DFT results

formula; space group; case; functional; remark; relaxation volume in a 216-site supercell [Å³]; d_min(defect–Si) [Å]; Bader charge of the N defect atom [e]
TiSi2; Cmcm; interstitial N; DFT (r2SCAN); another form has nearly the same energy; 9.0; 1.75; -2.30